The (001) surface of WC (space group Cmcm) (7.4 Å film) was studied in DFT (PBEsol), where its work function φ equals 4.61 eV. Measurements on WC (P-6m2) find a work function of 4.3 eV.